We ran HSE06 on tetragonal BiMgRb (space group P4/nmm) (-0.75% isotropic strain within the (110) plane) and found that its calculated direct gap Eg,dir is 0.960 eV, its strain energy Es is 0.550 meV per atom and its ⟨σ∥⟩ (tension positive) is -0.332 GPa.